DFT results

[rev-vdW-DF2] loss of one H atom from adsorbed CH2OH to the surface, forming HCHO* and H*, on Al-terminated RuAl(100): d(O–H) at the transition state for the bond being cleaved = 1.29 Å, absolute value of the transition-state imaginary frequency, frozen slab = 1209 1/cm, Bader charge on the adsorbate in the transition state (net) = -1.33 e, zero-point energy contribution to the forward activation barrier = -0.15 eV
[rev-vdW-DF2] the reaction OH* → H* + O* on Rh(211) precovered with 7.5 O per nm², 1.07 nm² cell: d(O–H) at the transition state for the bond being cleaved = 1.49 Å, absolute value of the transition-state imaginary frequency, frozen slab = 1185 1/cm, Bader charge on the adsorbate in the transition state (net) = -0.60 e, zero-point energy contribution to the forward activation barrier = -0.22 eV
[rev-vdW-DF2] the reaction COOH* → CO2* + H* on Ru(0001): d(O–H) at the transition state for the bond being cleaved = 1.40 Å, absolute value of the transition-state imaginary frequency, frozen slab = 1252 1/cm, Bader charge on the adsorbate in the transition state (net) = -0.74 e, zero-point energy contribution to the forward activation barrier = -0.24 eV
[rev-vdW-DF2] COOH* → CO2* + H* on the Mo/Si-terminated (110) surface of tetragonal MoSi2: d(O–H) at the transition state for the bond being cleaved = 1.33 Å, absolute value of the transition-state imaginary frequency, frozen slab = 1272 1/cm, Bader charge on the adsorbate in the transition state (net) = -0.72 e, zero-point energy contribution to the forward activation barrier = -0.21 eV
[rev-vdW-DF2] dissociation of adsorbed CHOH into HCO* and H* on Si-terminated t-WSi2(112) (tetragonal): d(O–H) at the transition state for the bond being cleaved = 1.32 Å, absolute value of the transition-state imaginary frequency, frozen slab = 1326 1/cm, Bader charge on the adsorbate in the transition state (net) = -0.63 e, zero-point energy contribution to the forward activation barrier = -0.18 eV
[rev-vdW-DF2] CH2C(CH)OH* → CH2C(CH)O* + H* on Ni(111): d(O–H) at the transition state for the bond being cleaved = 1.39 Å, absolute value of the transition-state imaginary frequency, frozen slab = 1185 1/cm, Bader charge on the adsorbate in the transition state (net) = -0.67 e, zero-point energy contribution to the forward activation barrier = -0.19 eV
[rev-vdW-DF2] the reaction CHOH* → HCO* + H* on Ni/Si-terminated NiSi(111): d(O–H) at the transition state for the bond being cleaved = 1.28 Å, absolute value of the transition-state imaginary frequency, frozen slab = 1247 1/cm, Bader charge on the adsorbate in the transition state (net) = -1.64 e, zero-point energy contribution to the forward activation barrier = -0.17 eV
[rev-vdW-DF2] the reaction H2O* + I* → HI* + OH* on Mo(321): d(O–H) at the transition state for the bond being cleaved = 1.64 Å, r(H···I) of the newly forming bond in the transition structure = 1.75 Å, absolute value of the transition-state imaginary frequency, frozen slab = 386 1/cm, Bader charge on the adsorbate in the transition state (net) = -0.60 e, zero-point energy contribution to the forward activation barrier = -0.14 eV
[rev-vdW-DF2] H2O* + Cl* → HCl* + OH* step on the (110) surface of W: d(O–H) at the transition state for the bond being cleaved = 3.77 Å, r(H···Cl) of the newly forming bond in the transition structure = 1.30 Å, absolute value of the transition-state imaginary frequency, frozen slab = 139 1/cm, Bader charge on the adsorbate in the transition state (net) = -0.54 e, zero-point energy contribution to the forward activation barrier = -0.13 eV
[rev-vdW-DF2] TaN(10-11) surface reaction COOH* → CO2* + H* (ε phase, N-terminated slab): d(O–H) at the transition state for the bond being cleaved = 1.18 Å, absolute value of the transition-state imaginary frequency, frozen slab = 1180 1/cm, Bader charge on the adsorbate in the transition state (net) = -1.28 e, zero-point energy contribution to the forward activation barrier = -0.14 eV
[rev-vdW-DF2] CHOH* → HCO* + H* on Pt(111): d(O–H) at the transition state for the bond being cleaved = 1.35 Å, absolute value of the transition-state imaginary frequency, frozen slab = 897 1/cm, Bader charge on the adsorbate in the transition state (net) = 0.21 e, zero-point energy contribution to the forward activation barrier = -0.17 eV
[rev-vdW-DF2] protonation of adsorbed acac by CH3OH* to form Hacac* and CH3O* on Co(0001), Hacac: acetylacetone (enol), acac: acetylacetonate: d(O–H) at the transition state for the bond being cleaved = 1.37 Å, r(O···H) of the newly forming bond in the transition structure = 1.09 Å, absolute value of the transition-state imaginary frequency, frozen slab = 105 1/cm, Bader charge on the adsorbate in the transition state (net) = -1.25 e, zero-point energy contribution to the forward activation barrier = -0.07 eV
[rev-vdW-DF2] COH(ads) → CO(ads) + H(ads) on Si-terminated C54-phase TiSi2(111): d(O–H) at the transition state for the bond being cleaved = 1.30 Å, absolute value of the transition-state imaginary frequency, frozen slab = 1271 1/cm, Bader charge on the adsorbate in the transition state (net) = -1.53 e, zero-point energy contribution to the forward activation barrier = -0.17 eV
[rev-vdW-DF2] the reaction HCOOH* → HCOO* + H* on Ir(211): d(O–H) at the transition state for the bond being cleaved = 1.57 Å, absolute value of the transition-state imaginary frequency, frozen slab = 88 1/cm, Bader charge on the adsorbate in the transition state (net) = -0.32 e, zero-point energy contribution to the forward activation barrier = -0.15 eV
[rev-vdW-DF2] loss of one H atom from adsorbed MoO(OH) to the surface, forming MoO2* and H*, on Si-terminated Mo3Si(110): d(O–H) at the transition state for the bond being cleaved = 1.37 Å, absolute value of the transition-state imaginary frequency, frozen slab = 1462 1/cm, Bader charge on the adsorbate in the transition state (net) = -1.65 e, zero-point energy contribution to the forward activation barrier = -0.20 eV
[rev-vdW-DF2] the reaction Ru(OH)* → RuO* + H* on Ru/Si-terminated CsCl-type RuSi(110): d(O–H) at the transition state for the bond being cleaved = 1.50 Å, absolute value of the transition-state imaginary frequency, frozen slab = 1019 1/cm, Bader charge on the adsorbate in the transition state (net) = -0.93 e, zero-point energy contribution to the forward activation barrier = -0.16 eV
[rev-vdW-DF2] the reaction COOH* → CO2* + H* on Al/Co-terminated CoAl(110): d(O–H) at the transition state for the bond being cleaved = 1.44 Å, absolute value of the transition-state imaginary frequency, frozen slab = 1311 1/cm, Bader charge on the adsorbate in the transition state (net) = -1.03 e, zero-point energy contribution to the forward activation barrier = -0.23 eV
[rev-vdW-DF2] OH* → H* + O* on Si-terminated CoSi2(111): d(O–H) at the transition state for the bond being cleaved = 1.42 Å, absolute value of the transition-state imaginary frequency, frozen slab = 1177 1/cm, Bader charge on the adsorbate in the transition state (net) = -1.24 e, zero-point energy contribution to the forward activation barrier = -0.14 eV
[rev-vdW-DF2] surface step H2O* + I* → HI* + OH* on the Co/Si-terminated (100) face of CoSi: d(O–H) at the transition state for the bond being cleaved = 2.79 Å, r(H···I) of the newly forming bond in the transition structure = 1.65 Å, absolute value of the transition-state imaginary frequency, frozen slab = 50 1/cm, Bader charge on the adsorbate in the transition state (net) = -0.69 e, zero-point energy contribution to the forward activation barrier = -0.15 eV
[rev-vdW-DF2] COH* → CO* + H* step on the Ni-terminated δ-Ni2Si(100) slab (axes b < a < c): d(O–H) at the transition state for the bond being cleaved = 1.18 Å, absolute value of the transition-state imaginary frequency, frozen slab = 1154 1/cm, Bader charge on the adsorbate in the transition state (net) = -0.29 e, zero-point energy contribution to the forward activation barrier = -0.19 eV
[rev-vdW-DF2] the reaction H2O* + Cl* → HCl* + OH* on Al/Ni-terminated NiAl(110): d(O–H) at the transition state for the bond being cleaved = 2.36 Å, r(H···Cl) of the newly forming bond in the transition structure = 1.30 Å, absolute value of the transition-state imaginary frequency, frozen slab = 229 1/cm, Bader charge on the adsorbate in the transition state (net) = -0.85 e, zero-point energy contribution to the forward activation barrier = -0.12 eV
[rev-vdW-DF2] loss of one H atom from adsorbed COOH to the surface, forming CO2* and H*, on Al-terminated Al3Ti(110) (remark: further bonds break past the saddle): d(O–H) at the transition state for the bond being cleaved = 1.39 Å, absolute value of the transition-state imaginary frequency, frozen slab = 1388 1/cm, Bader charge on the adsorbate in the transition state (net) = -2.22 e, zero-point energy contribution to the forward activation barrier = -0.24 eV
[rev-vdW-DF2] surface reaction CHOH_ads → HCO_ads + H_ads on RhAl(110), Al/Rh termination: d(O–H) at the transition state for the bond being cleaved = 1.29 Å, absolute value of the transition-state imaginary frequency, frozen slab = 1216 1/cm, Bader charge on the adsorbate in the transition state (net) = -0.23 e, zero-point energy contribution to the forward activation barrier = -0.19 eV
[rev-vdW-DF2] COOH(a) → CO2(a) + H(a) on the Al-terminated (001) face of θ-CuAl2: d(O–H) at the transition state for the bond being cleaved = 1.33 Å, absolute value of the transition-state imaginary frequency, frozen slab = 1462 1/cm, Bader charge on the adsorbate in the transition state (net) = -1.64 e, zero-point energy contribution to the forward activation barrier = -0.19 eV